According to DFT (PBEsol), orthorhombic Sr-La-Fe compound SrLaFe [#63] has a wavenumber of the lowest-lying optical phonon at the Brillouin zone centre (negative if imaginary) of 44.01 cm⁻¹.
According to r2SCAN meta-GGA, Cs2SnBrCl3I2 [Fmm2] (+1% biaxial strain in the (100) plane) has a wavenumber of the lowest-lying optical phonon at the Brillouin zone centre (negative if imaginary) of 10.17 cm⁻¹, a direction-averaged optical dielectric constant of 3.238 and an orientationally averaged refractive index in the long-wavelength limit of 1.799.
At the Stillinger-Weber (force field) level, HgZn4Se2Te3 [R3m] (+2.4% uniaxial strain along [11-20]) shows a wavenumber of the lowest-lying optical phonon at the Brillouin zone centre (negative if imaginary) of 28.61 cm⁻¹.
At the rev-vdW-DF2 level, rhombohedral tin zinc selenide SnZnSe2 [#160] shows a wavenumber of the lowest-lying optical phonon at the Brillouin zone centre (negative if imaginary) of 34.98 cm⁻¹.